gas-phase ligand exchange between ReCl5 and SiH2Cl2 to form ReHCl4 and SiHCl3; transition-state theory with Eckart tunneling on PBE0-D3(BJ)//ωB97X-D3(BJ) (remark: not checked against measurements; strong spin-orbit coupling is left out); log10 of the rate constant in cm³ molecule⁻¹ s⁻¹ (100 °C, high-pressure limit): -22.2; log10 of the rate constant in cm³ molecule⁻¹ s⁻¹ (200 °C, high-pressure limit): -20.7; log10 of the rate constant in cm³ molecule⁻¹ s⁻¹ (300 °C, high-pressure limit): -19.7; log10 of the rate constant in cm³ molecule⁻¹ s⁻¹ (400 °C, high-pressure limit): -19.0
gas-phase ligand exchange between WOF4 and SiCl4 to form WOClF3 and SiCl3F; transition-state theory with Eckart tunneling on CCSD(T)//ωB97X-D3(BJ) (remark: not checked against measurements; part of the path wasn't followed, so the barrier may be higher; its basis overbinds saddles with such heavy atoms, so the barrier is probably too low); log10 of the rate constant in cm³ molecule⁻¹ s⁻¹ (100 °C, high-pressure limit): -25.4; log10 of the rate constant in cm³ molecule⁻¹ s⁻¹ (200 °C, high-pressure limit): -23.2; log10 of the rate constant in cm³ molecule⁻¹ s⁻¹ (300 °C, high-pressure limit): -21.7; log10 of the rate constant in cm³ molecule⁻¹ s⁻¹ (400 °C, high-pressure limit): -20.6
the gas-phase ligand exchange NiCp(NO) + AlH3 → NiH(NO) + AlH2Cp; transition-state theory with Eckart tunneling on ωB97M-V//ωB97X-D3(BJ) (remark: not checked against measurements; in ωB97M-V at 300 °C it's limited by the products' separation, so only an upper bound; spin-contaminated; overstated, as the saddle lies below the reactants); log10 of the rate constant in cm³ molecule⁻¹ s⁻¹ (100 °C, high-pressure limit): -23.2; log10 of the rate constant in cm³ molecule⁻¹ s⁻¹ (200 °C, high-pressure limit): -19.6; log10 of the rate constant in cm³ molecule⁻¹ s⁻¹ (300 °C, high-pressure limit): -17.3; log10 of the rate constant in cm³ molecule⁻¹ s⁻¹ (400 °C, high-pressure limit): -15.6
gas-phase conversion of Sb(N(CH3)2)3 to Sb(N(CH3)2)2(SiH3) by SiH4 with elimination of HN(CH3)2; transition-state theory with Eckart tunneling on PBE0-D3(BJ)//ωB97X-D3(BJ) (remark: not checked against measurements); log10 of the rate constant in cm³ molecule⁻¹ s⁻¹ (100 °C, high-pressure limit): -26.6; log10 of the rate constant in cm³ molecule⁻¹ s⁻¹ (200 °C, high-pressure limit): -23.7; log10 of the rate constant in cm³ molecule⁻¹ s⁻¹ (300 °C, high-pressure limit): -21.7; log10 of the rate constant in cm³ molecule⁻¹ s⁻¹ (400 °C, high-pressure limit): -20.3
the gas-phase ligand exchange RuCl4 + Si2H6 → RuHCl3 + SiH3SiH2Cl; transition-state theory with Eckart tunneling on ωB97M-V//ωB97X-D3(BJ) (ωB97X-V for some structures) (remark: not checked against measurements; a ground state's spin is unsure; a lower saddle may exist); log10 of the rate constant in cm³ molecule⁻¹ s⁻¹ (100 °C, high-pressure limit): -21.9; log10 of the rate constant in cm³ molecule⁻¹ s⁻¹ (200 °C, high-pressure limit): -20.2; log10 of the rate constant in cm³ molecule⁻¹ s⁻¹ (300 °C, high-pressure limit): -19.1; log10 of the rate constant in cm³ molecule⁻¹ s⁻¹ (400 °C, high-pressure limit): -18.3
gas-phase ligand exchange between Ni(CH2CHCH2)2 and SiCl(CH3)3 to form Ni(CH2CHCH2)Cl and Si(CH2CHCH2)(CH3)3; transition-state theory with Eckart tunneling on PW6B95-D3(BJ)//ωB97X-D3(BJ) (remark: not checked against measurements); log10 of the rate constant in cm³ molecule⁻¹ s⁻¹ (100 °C, high-pressure limit): -30.9; log10 of the rate constant in cm³ molecule⁻¹ s⁻¹ (200 °C, high-pressure limit): -27.5; log10 of the rate constant in cm³ molecule⁻¹ s⁻¹ (300 °C, high-pressure limit): -25.4; log10 of the rate constant in cm³ molecule⁻¹ s⁻¹ (400 °C, high-pressure limit): -23.8
gas-phase reaction RhClI2 + HI → RhI3 + HCl; transition-state theory with Eckart tunneling on ωB97M-V//ωB97X-D3(BJ) (remark: this method missed its lab check on rates; a ground state's spin is unsure; overstated, as the saddle lies below the reactants); log10 of the rate constant in cm³ molecule⁻¹ s⁻¹ (100 °C, high-pressure limit): -10.1; log10 of the rate constant in cm³ molecule⁻¹ s⁻¹ (200 °C, high-pressure limit): -10.8; log10 of the rate constant in cm³ molecule⁻¹ s⁻¹ (300 °C, high-pressure limit): -11.3; log10 of the rate constant in cm³ molecule⁻¹ s⁻¹ (400 °C, high-pressure limit): -11.6
gas-phase MeCp protonolysis Rh(MeCp)(1,3-cyclohexadiene) + N2H4 → Rh(NH2NH)(1,3-cyclohexadiene) + MeCpH, MeCpH: 1-methylcyclopentadiene, chd: 1,3-cyclohexadiene; transition-state theory with Eckart tunneling on PBE0-D3(BJ)//ωB97X-D3(BJ) (remark: the same calculation in ωB97M-V missed its lab check on rates); log10 of the rate constant in cm³ molecule⁻¹ s⁻¹ (100 °C, high-pressure limit): -34.3; log10 of the rate constant in cm³ molecule⁻¹ s⁻¹ (200 °C, high-pressure limit): -30.1; log10 of the rate constant in cm³ molecule⁻¹ s⁻¹ (300 °C, high-pressure limit): -27.4; log10 of the rate constant in cm³ molecule⁻¹ s⁻¹ (400 °C, high-pressure limit): -25.4
gas-phase abstraction from B(CH3)3 by CF3 to form B(CH2)(CH3)2 and CHF3; transition-state theory with Eckart tunneling on ωB97M-V//ωB97X-D3(BJ); log10 of the rate constant in cm³ molecule⁻¹ s⁻¹ (100 °C, high-pressure limit): -17.0; log10 of the rate constant in cm³ molecule⁻¹ s⁻¹ (200 °C, high-pressure limit): -16.4; log10 of the rate constant in cm³ molecule⁻¹ s⁻¹ (300 °C, high-pressure limit): -16.0; log10 of the rate constant in cm³ molecule⁻¹ s⁻¹ (400 °C, high-pressure limit): -15.6
the gas-phase protolysis NbHCl4 + H2 → NbH2Cl3 + HCl; transition-state theory with Eckart tunneling on CCSD(T)//ωB97X-D3(BJ) (remark: the same calculation in ωB97M-V missed its lab check on rates; its basis overbinds saddles with such heavy atoms, so the barrier is probably too low); log10 of the rate constant in cm³ molecule⁻¹ s⁻¹ (100 °C, high-pressure limit): -29.5; log10 of the rate constant in cm³ molecule⁻¹ s⁻¹ (200 °C, high-pressure limit): -25.8; log10 of the rate constant in cm³ molecule⁻¹ s⁻¹ (300 °C, high-pressure limit): -23.3; log10 of the rate constant in cm³ molecule⁻¹ s⁻¹ (400 °C, high-pressure limit): -21.6
addition reaction MoO2Cl2 + HF → MoO(OH)Cl2F in the gas phase; transition-state theory with Eckart tunneling on PW6B95-D3(BJ)//ωB97X-D3(BJ) (remark: not checked against measurements; may be far slower at low pressure); log10 of the rate constant in cm³ molecule⁻¹ s⁻¹ (100 °C, high-pressure limit): -21.6; log10 of the rate constant in cm³ molecule⁻¹ s⁻¹ (200 °C, high-pressure limit): -19.9; log10 of the rate constant in cm³ molecule⁻¹ s⁻¹ (300 °C, high-pressure limit): -18.7; log10 of the rate constant in cm³ molecule⁻¹ s⁻¹ (400 °C, high-pressure limit): -17.9
gas-phase ligand exchange between WH(O)2Cl and AlH3 to form WH2(O)2 and AlH2Cl; transition-state theory with Eckart tunneling on ωB97M-V//ωB97X-D3(BJ) (remark: not checked against measurements; in ωB97M-V at 300 °C it's limited by collisions, so only an upper bound; overstated, as the saddle lies below the reactants; the pair may be trapped as a complex); log10 of the rate constant in cm³ molecule⁻¹ s⁻¹ (100 °C, high-pressure limit): -9.4; log10 of the rate constant in cm³ molecule⁻¹ s⁻¹ (200 °C, high-pressure limit): -9.3; log10 of the rate constant in cm³ molecule⁻¹ s⁻¹ (300 °C, high-pressure limit): -9.3; log10 of the rate constant in cm³ molecule⁻¹ s⁻¹ (400 °C, high-pressure limit): -9.3
gas-phase protolysis Pt(CH3O)(CH3)(cod) + CH3OH → Pt(CH3O)2(cod) + CH4, cod: 1,5-cyclooctadiene; transition-state theory with Eckart tunneling on r²SCAN-D4//ωB97X-D3(BJ) (remark: the same calculation in ωB97M-V missed its lab check on rates); log10 of the rate constant in cm³ molecule⁻¹ s⁻¹ (100 °C, high-pressure limit): -34.3; log10 of the rate constant in cm³ molecule⁻¹ s⁻¹ (200 °C, high-pressure limit): -30.4; log10 of the rate constant in cm³ molecule⁻¹ s⁻¹ (300 °C, high-pressure limit): -27.8; log10 of the rate constant in cm³ molecule⁻¹ s⁻¹ (400 °C, high-pressure limit): -25.9
the gas-phase abstraction Si(CH3)4 + Cl → Si(CH2)(CH3)3 + HCl; transition-state theory with Eckart tunneling on ωB97M-V//ωB97X-D3(BJ); log10 of the rate constant in cm³ molecule⁻¹ s⁻¹ (100 °C, high-pressure limit): -9.7; log10 of the rate constant in cm³ molecule⁻¹ s⁻¹ (200 °C, high-pressure limit): -9.9; log10 of the rate constant in cm³ molecule⁻¹ s⁻¹ (300 °C, high-pressure limit): -10.0; log10 of the rate constant in cm³ molecule⁻¹ s⁻¹ (400 °C, high-pressure limit): -10.1
gas-phase reaction MoH2Cp2 + SiCl(OSiH3)3 → MoH2CpCl + Si(OSiH3)3(cyclo[CHCHCHCHCH]), second reactant: a molecular model of a chloride; surface modeled: silica; transition-state theory with Eckart tunneling on ωB97M-V//ωB97X-D3(BJ) (remark: not checked against measurements); log10 of the rate constant in cm³ molecule⁻¹ s⁻¹ (100 °C, high-pressure limit): -44.6; log10 of the rate constant in cm³ molecule⁻¹ s⁻¹ (200 °C, high-pressure limit): -38.9; log10 of the rate constant in cm³ molecule⁻¹ s⁻¹ (300 °C, high-pressure limit): -35.0; log10 of the rate constant in cm³ molecule⁻¹ s⁻¹ (400 °C, high-pressure limit): -32.3
gas-phase reaction of Ru(CH2CHCH2)2(cod) with Si2H6 giving Ru(CH2CHCH2)(SiH3)(cod) and SiH3CH2CHCH2, cod: 1,5-cyclooctadiene; transition-state theory with Eckart tunneling on r²SCAN-D4//ωB97X-D3(BJ) (remark: not checked against measurements; part of the path wasn't followed, so the barrier may be higher; a far lower saddle may exist; another path may be far faster); log10 of the rate constant in cm³ molecule⁻¹ s⁻¹ (100 °C, high-pressure limit): -31.7; log10 of the rate constant in cm³ molecule⁻¹ s⁻¹ (200 °C, high-pressure limit): -27.9; log10 of the rate constant in cm³ molecule⁻¹ s⁻¹ (300 °C, high-pressure limit): -25.5; log10 of the rate constant in cm³ molecule⁻¹ s⁻¹ (400 °C, high-pressure limit): -23.8
reaction of CuI with SiH2Cl2 to form Cu(SiHCl2) and HI in the gas phase; transition-state theory with Eckart tunneling on ωB97M-V//ωB97X-D3(BJ) (remark: not checked against measurements); log10 of the rate constant in cm³ molecule⁻¹ s⁻¹ (100 °C, high-pressure limit): -25.9; log10 of the rate constant in cm³ molecule⁻¹ s⁻¹ (200 °C, high-pressure limit): -23.1; log10 of the rate constant in cm³ molecule⁻¹ s⁻¹ (300 °C, high-pressure limit): -21.3; log10 of the rate constant in cm³ molecule⁻¹ s⁻¹ (400 °C, high-pressure limit): -20.0
gas-phase reaction Nb(CH3O)5 + N2H4 → Nb(NH2NH)(CH3O)4 + CH3OH; transition-state theory with Eckart tunneling on PBE0-D3(BJ)//ωB97X-D3(BJ) (remark: the same calculation in ωB97M-V missed its lab check on rates); log10 of the rate constant in cm³ molecule⁻¹ s⁻¹ (100 °C, high-pressure limit): -17.0; log10 of the rate constant in cm³ molecule⁻¹ s⁻¹ (200 °C, high-pressure limit): -16.6; log10 of the rate constant in cm³ molecule⁻¹ s⁻¹ (300 °C, high-pressure limit): -16.3; log10 of the rate constant in cm³ molecule⁻¹ s⁻¹ (400 °C, high-pressure limit): -16.0
gas-phase reaction B(CH3)3 + CH3SH → B(CH3)2(SCH3) + CH4; transition-state theory with Eckart tunneling on PW6B95-D3(BJ)//ωB97X-D3(BJ) (remark: the same calculation in ωB97M-V missed its lab check on rates); log10 of the rate constant in cm³ molecule⁻¹ s⁻¹ (100 °C, high-pressure limit): -26.8; log10 of the rate constant in cm³ molecule⁻¹ s⁻¹ (200 °C, high-pressure limit): -24.2; log10 of the rate constant in cm³ molecule⁻¹ s⁻¹ (300 °C, high-pressure limit): -22.5; log10 of the rate constant in cm³ molecule⁻¹ s⁻¹ (400 °C, high-pressure limit): -21.2
reaction of CuI with Si2Cl6 to form Cu(SiCl3) and SiCl3I in the gas phase; transition-state theory with Eckart tunneling on PW6B95-D3(BJ)//ωB97X-D3(BJ) (remark: not checked against measurements); log10 of the rate constant in cm³ molecule⁻¹ s⁻¹ (100 °C, high-pressure limit): -16.0; log10 of the rate constant in cm³ molecule⁻¹ s⁻¹ (200 °C, high-pressure limit): -15.7; log10 of the rate constant in cm³ molecule⁻¹ s⁻¹ (300 °C, high-pressure limit): -15.5; log10 of the rate constant in cm³ molecule⁻¹ s⁻¹ (400 °C, high-pressure limit): -15.3